Computed values

[r2SCAN+rVV10] orthorhombic Cu₂ZnSiS₄: net magnetic moment μ = 0.00 μ_B/atom
[r2SCAN meta-GGA] RbSc(SeO₃)₂ (P6₃mc): net magnetic moment μ = 0.00 μ_B/atom
[r2SCAN+D4] TiS₅ (Cmcm): net magnetic moment μ = 0.00 μ_B/atom
[r2SCAN meta-GGA] Ni₂Bi₃ (P6₃/mmc): net magnetic moment μ = 0.00 μ_B/atom
[r2SCANh] Mg₃MoN₄ (Pmn2₁): net magnetic moment μ = 0.00 μ_B/atom
[r2SCAN meta-GGA] PbMg2O4 (Imma): net magnetic moment μ = 0.00 μ_B/atom
[r2SCAN meta-GGA] wurtzite GaSb: net magnetic moment μ = 0.00 μ_B/atom
[r2SCAN meta-GGA] TaGa (Cmcm): net magnetic moment μ = 0.00 μ_B/atom
[rev-vdW-DF2] SrBi₂Te₄ (R-3m): net magnetic moment μ = 0.00 μ_B/atom
[r2SCAN+rVV10] TiCr₂ (Fd-3m): net magnetic moment μ = 0.00 μ_B/atom
[r2SCAN+rVV10] Rb2HgSnTe4 (I-42m): net magnetic moment μ = 0.00 μ_B/atom
[r2SCAN meta-GGA] TiV₅C₄ (C2/m) (remark: the magnetic order is undecided): net magnetic moment μ = 0.04 μ_B/atom
[r2SCAN meta-GGA] SrRhBi (Pnma): net magnetic moment μ = 0.00 μ_B/atom
[r2SCAN meta-GGA] CaGd₄ON₄ (I4/m): net magnetic moment μ = 2.80 μ_B/atom
[r2SCAN meta-GGA] YRhSi (Pnma): net magnetic moment μ = 0.00 μ_B/atom
[rev-vdW-DF2] K₃BAs₂ (C2/c): net magnetic moment μ = 0.00 μ_B/atom
[r2SCAN+U] Ni2IO6 (Pnnm): net magnetic moment μ = 0.33 μ_B/atom
[r2SCAN+U] CrTiO₄(SO₄) (P3): net magnetic moment μ = 0.00 μ_B/atom
[r2SCAN meta-GGA] BaNb4O6 (P4/mmm): net magnetic moment μ = 0.00 μ_B/atom
[r2SCAN meta-GGA] Ca₅Al₅Sb (P-6m2): net magnetic moment μ = 0.00 μ_B/atom
[r2SCAN meta-GGA] kesterite-type Ag₂ZnGeS₄: net magnetic moment μ = 0.00 μ_B/atom
[HSE06+D3] Li₄SrP₂ (R-3m): net magnetic moment μ = 0.00 μ_B/atom
[r2SCAN+rVV10] WRu2 (Cmcm): net magnetic moment μ = 0.00 μ_B/atom
[r2SCAN meta-GGA] hexagonal Y₂O₂S (P-3m1): net magnetic moment μ = 0.00 μ_B/atom